Simulation summary

amorphous Ga-Zn oxide (Ga:Zn = 2:1), O atom (bonded to 1 Ga and 2 Zn; 2.73 Å from the defect) at an O vacancy with two H 3.4 and 5.8 Å away (charge +2; as one H on metal and a hydroxyl; the missing O was bonded to 2 Ga and 1 Zn; the metals nearest to the vacant site are Ga at 1.7 Å, Ga at 2.0 Å, Zn at 2.2 Å, Ga at 3.3 Å and Zn at 3.4 Å) by DFT-r2SCAN (remark: such values missed their lab check; a learned potential made the glass; includes a lasting rearrangement of the glass) -> ¹⁷O quadrupolar coupling constant C_Q 5.27 MHz, asymmetry parameter of the nuclear quadrupole interaction 0.53
amorphous indium-gallium oxide (1:5 In:Ga), O atom (bonded to 3 Ga; 2.55 Å from the defect) at an O vacancy holding one H (charge -1; as H on metal; the missing O was bonded to 3 Ga; nearest metals Ga at 1.7 Å, Ga at 1.8 Å, Ga at 2.2 Å, In at 3.2 Å and Ga at 3.4 Å) by DFT-r2SCAN (remark: such values missed their lab check; a learned potential made the glass; metals trap two of the electrons, and in HSE06 such forms are almost never as stable as charge +1) -> ¹⁷O quadrupolar coupling constant C_Q 6.68 MHz, asymmetry parameter of the nuclear quadrupole interaction 0.19
amorphous gallium-zinc oxide (1:2 Ga:Zn), O atom (bonded to 3 Ga; 3.24 Å from the defect) at interstitial H (charge -1; as a hydroxyl; nearest metals Ga at 2.3 Å, Ga at 2.5 Å, Ga at 2.5 Å, Zn at 3.0 Å and Zn at 3.5 Å) by LAK on r2SCAN geometries (remark: such values missed their lab check; a learned potential made the glass; metals trap two of the electrons, and in HSE06 such forms are almost never as stable as charge +1) -> ¹⁷O quadrupolar coupling constant C_Q 5.65 MHz
amorphous In-Ga oxide (In:Ga = 1:2), O atom (bonded to 3 Ga; 3.87 Å from the defect) at interstitial H (charge +1; as a hydroxyl; nearest metals Ga at 2.3 Å, Ga at 2.4 Å, In at 2.8 Å, Ga at 3.0 Å and Ga at 3.0 Å) by LAK on r2SCAN geometries (remark: such values missed their lab check; a learned potential made the glass) -> ¹⁷O quadrupolar coupling constant C_Q 5.91 MHz